gas-phase dissociation Zr(CH2SiMe3)Cl3⁻ → ZrCl3⁻ + CH2SiMe3 | ωB97M-V//ωB97X-D3(BJ) (remark: not checked against measurements; a ground state's spin is unsure) | dissociation energy at 0 K 3.07 eV
amorphous In-Ga oxide (In:Ga = 3:1), In atom (bonded to 5 O; 3.88 Å from the defect) at an O vacancy (charge +2; the missing O was bonded to 3 In; nearest metals In at 2.2 Å, In at 2.3 Å, In at 2.3 Å, In at 3.6 Å and In at 3.6 Å) | r²SCAN (remark: such values missed their lab check, which had only other elements; a learned potential made the glass) | quadrupole coupling C_Q of ¹¹⁵In -313 MHz | field-gradient asymmetry η 0.69